{"compound": "KCaZnF6", "space_group": "Imma, #74", "method": "r2SCAN", "m_e* [m_e]": 8.10}
{"compound": "BiScO3", "space_group": "Pcca", "method": "r2SCAN", "m_e* [m_e]": 0.46}